{"formula": "lonsdaleite-type Sn", "xc": "optB88-vdW", "remark": "doubtful", "density of states within about 0.2 eV of the Fermi energy [states/eV per atom]": 0.053}
{"formula": "As1 Cs1 Fe2 Si1", "sg": "I4mm", "xc": "PBEsol", "density of states within about 0.2 eV of the Fermi energy [states/eV per atom]": 0.842, "spin polarisation of the electronic states near the Fermi level [%]": -67.12, "highest spin moment of any atom [Bohr magnetons]": 1.338}